Computed values

Within r²SCAN with a full core hole, the mean spectrum of 8 random O atoms in a-InGaZnO4 at a low density of 5.53 g/cm³ (defect-free, melt-quenched sample 7, broadened by 1 eV, energy scale aligned to the experimental peak of ZnO) (remark: not checked against measurements; a learned potential made the glass) is found to have an oxygen K-shell absorption cross-section σ at the spectrum's only peak of 0.99 Mb.